| compound | space group | system | method | remark | result |
|---|---|---|---|---|---|
| monoclinic ordered Mg0.5Hg0.5O | #15 | (001) facet, thickness t = 10.7 Å | hybrid DFT (HSE06) | - | computed band gap 3.68 eV |
| In2GaV3C3Ge3 | - | 2D slab | DFT (r2SCAN) | doubtful: the cell and its end members may not have kept one structure | energy of mixing from InVCGe and GaVCGe as such sheets -10.55 meV/atom |
| RuO2 | P42/mnm | P substituting for Ru, 25% P | hybrid DFT (HSE06) | - | density of states within about 0.4 eV of the Fermi level 0.162 states/eV per atom |
| monoclinic La2FeMoCu2Al10 | #5 | - | MGGAC | - | density of states within about 0.4 eV of the Fermi level 0.402 states/eV per atom; spin polarisation near the Fermi level -8.70 % |